Simulation summary

## Ti3Mo2Co (P4/mmm), neutral Mo vacancy, 24-atom cell
DFT (r2SCAN) results
mean radial displacement of the defect's first coordination shell (positive outward): -0.004 Å
largest displacement of a host atom: 0.054 Å

## CaCu6As2 (calcium copper arsenide) (P4/mmm, tetragonal), neutral antisite copper on the arsenic sublattice (Cu_As), 36 atoms/cell
DFT (r2SCAN) results
mean radial displacement of the defect's first coordination shell (positive outward): -0.029 Å
largest displacement of a host atom: 0.357 Å

## Ni4Ga3Ge (nickel gallium germanide) (R3, rhombohedral), neutral vacancy on the germanium sublattice (V_Ge), 32 atoms/cell
DFT (r2SCAN) results
mean radial displacement of the defect's first coordination shell (positive outward): -0.028 Å
largest displacement of a host atom: 0.138 Å

## Ga5Al2Sb7 (P1), neutral Sb vacancy (site 1 of 4), 28-atom cell
DFT (PBEsol) results
mean radial displacement of the defect's first coordination shell (positive outward): -0.557 Å
largest displacement of a host atom: 0.762 Å

## Ni7Sn (P-6m2), neutral Ni vacancy (site 1 of 3), 24-atom cell
DFT (r2SCAN) results
mean radial displacement of the defect's first coordination shell (positive outward): 0.005 Å
largest displacement of a host atom: 0.025 Å

## intermetallic Sc4IrZn3 (P4/mmm, tetragonal), neutral vacancy on the zinc sublattice (V_Zn) (site 1 of 3), 32 atoms/cell
DFT (r2SCAN) results
mean radial displacement of the defect's first coordination shell (positive outward): -0.051 Å
largest displacement of a host atom: 0.053 Å

## Fe3Co2Ga3 (R3m), neutral Co-on-Fe antisite (next to 6 Co, 1 Fe and 7 Ga), 48-atom cell
DFT (PBEsol) results
mean radial displacement of the defect's first coordination shell (positive outward): 0.001 Å
largest displacement of a host atom: 0.028 Å

## intermetallic Ba3Ir4In4 (I-42m, tetragonal), neutral antisite indium on the iridium sublattice (In_Ir), 33 atoms/cell
DFT (r2SCAN) results
mean radial displacement of the defect's first coordination shell (positive outward): 0.107 Å
largest displacement of a host atom: 0.197 Å

## HfTiMo2N2 (hafnium titanium molybdenum nitride) (Pm, monoclinic), neutral vacancy on the hafnium sublattice (V_Hf), 24 atoms/cell
DFT (r2SCAN) results
mean radial displacement of the defect's first coordination shell (positive outward): 0.017 Å
largest displacement of a host atom: 0.186 Å

## intermetallic YCoIn5 (P4/mmm, tetragonal), neutral antisite indium on the yttrium sublattice (In_Y), 28 atoms/cell
DFT (r2SCAN) results
mean radial displacement of the defect's first coordination shell (positive outward): -0.011 Å
largest displacement of a host atom: 0.090 Å

## intermetallic HfTaNb (P3m1, trigonal), neutral antisite hafnium on the niobium sublattice (Hf_Nb), 27 atoms/cell
DFT (r2SCAN) results
mean radial displacement of the defect's first coordination shell (positive outward): 0.037 Å
largest displacement of a host atom: 0.182 Å

## intermetallic Mg4Au3Ga (P4/mmm, tetragonal), neutral vacancy on the magnesium sublattice (V_Mg) (8-fold site), 32 atoms/cell
DFT (r2SCAN) results
mean radial displacement of the defect's first coordination shell (positive outward): -0.154 Å
largest displacement of a host atom: 0.268 Å

## intermetallic Hf4NbZn5 (P4/mmm, tetragonal), neutral antisite niobium on the zinc sublattice (Nb_Zn) (site 2 of 3), 40 atoms/cell
DFT (r2SCAN) results
mean radial displacement of the defect's first coordination shell (positive outward): 0.015 Å
largest displacement of a host atom: 0.081 Å

## C2Sn2TiZr3 (P3m1, trigonal), neutral vacancy on the zirconium sublattice (V_Zr) (site 2 of 3), 32 atoms/cell
DFT (r2SCAN) results
mean radial displacement of the defect's first coordination shell (positive outward): 0.113 Å
largest displacement of a host atom: 0.113 Å

## CsKAgSb (cesium potassium silver antimonide) (P21/m, monoclinic), neutral vacancy on the antimony sublattice (V_Sb), 32 atoms/cell
DFT (r2SCAN) results
mean radial displacement of the defect's first coordination shell (positive outward): -0.136 Å
largest displacement of a host atom: 0.288 Å

## AlB2P3 (Pmm2, orthorhombic), neutral vacancy on the aluminum sublattice (V_Al), 48 atoms/cell
DFT (r2SCAN) results
mean radial displacement of the defect's first coordination shell (positive outward): -0.236 Å
largest displacement of a host atom: 0.465 Å